Computed values

| compound | space group | theory | ΔE_f [eV atom⁻¹] |
|---|---|---|---|
| Li2CuI3 | P-3m1 | PBEsol | -0.93 |
| HfVC | P3m1 | r2SCAN | -0.57 |
| SnSi3C2Ge2 | Pmm2 | PBE | 0.43 |
| CdMgTe2 | P3m1 | MACE-MPA-0 (machine-learned potential) | -0.70 |